Simulation summary

- O vacancy near the interface of amorphous HfO₂ on single-layer WS₂, at a depth of 3.2 Å in amorphous HfO₂ from interface 1, 3-fold coordinated by Hf: HSE06+D3(BJ) (remark: one site in one model; one charge is only metastable; this method missed its lab check) vertical level above valence band of monolayer WS2 (charge 0 to +1) 1.71 eV, E(q = +1, geometry of q = 0) − E(q = +1, relaxed geometry) 0.93 eV, mass-weighted distortion ΔQ (+1/0) 4.0 amu^½ Å